Simulation summary

ZnSe (#194) by r2SCAN -> density of states within about 0.2 eV of the Fermi level 0.077 states/eV per atom, energy relative to the zinc blende structure 332.1 meV/atom
WTiMoS6 (#156) by r²SCAN+D3(BJ) -> density of states within about 0.2 eV of the Fermi level 0.184 states/eV per atom
Ba2SrGa2 (#164) by HSE06 -> density of states within about 0.2 eV of the Fermi level 0.469 states/eV per atom, shear modulus (Hill average) 9.30 GPa, Young's modulus (Hill average) 23.69 GPa, elastic constant C11 30.15 GPa, elastic constant C12 16.17 GPa, elastic constant C13 9.09 GPa
D022 TaNi3, (001) plane strained biaxially by -3.6% by WC -> density of states within about 0.2 eV of the Fermi level 0.373 states/eV per atom, mean Fermi velocity 4.457 10⁵ m/s
CoSn2 (#225), (001) plane strained biaxially by +0.5% by HSE06 -> density of states within about 0.2 eV of the Fermi level 0.416 states/eV per atom, mean Fermi velocity 7.901 10⁵ m/s, energy relative to the unstrained cell 0.571 meV/atom, mean in-plane stress, positive in tension 0.965 GPa
ordered CuS0.4Se0.2Te0.4 (#160) by HSE06 -> density of states within about 0.2 eV of the Fermi level 0.564 states/eV per atom
Ti4SiC2S (P-6m2) by rSCAN -> density of states within about 0.2 eV of the Fermi level 0.362 states/eV per atom
TiFeIrZn (#216) by PBEsol -> density of states within about 0.2 eV of the Fermi level 0.902 states/eV per atom, mean Fermi velocity 2.135 10⁵ m/s, spin polarisation near the Fermi level -74.46 %, largest spin moment on one atom 1.026 μB